Computed values

Compound, Case, Theory, Remark, Transition level (0/+2) below Ec [eV], "+2/0 defect level depth below the conduction band edge (positive = below EC), after any hop to a lower-energy site in each charge state [eV]"
O vacancy that has trapped two H in amorphous In–Ga–Zn oxide of composition In:Ga:Zn = 3:1:2, mean of the values at the individual sites, HSE06 (relaxed in HSE06), a learned potential made the glass; not checked against measurements; the RPA puts such levels lower in energy, -0.85, -0.75